Simulation summary

monoclinic ZrV2O6F2 [C2/m, no. 12]
functional: r2SCAN+D4
density: 3.20 g/cm^3